Q: What does hybrid DFT (HSE06) give for ZnKRbI4 [P21/m, #11]?
A: The calculated smallest direct band-gap energy E_g,dir is 4.20 eV.

Q: What does hybrid DFT (HSE06) give for AlGeTe [R-3m, #166]?
A: The calculated smallest direct band-gap energy E_g,dir is 1.31 eV and the calculated band gap with SOC is 1.24 eV.

Task: estimate the hybrid DFT (HSE06) result for NbSnO4 [Cm, #8].
Answer: calculated smallest direct band-gap energy E_g,dir 2.39 eV, calculated band gap with SOC 1.96 eV, calculated density 5.81 g/cm3 and energy relative to the most stable decomposition products 98 meV/atom

Task: estimate the hybrid DFT (HSE06) result for Na2AsS3 [C2/m, #12].
Answer: calculated smallest direct band-gap energy E_g,dir 3.32 eV, calculated band gap with SOC 3.08 eV, calculated density 2.46 g/cm3 and energy relative to the most stable decomposition products 9 meV/atom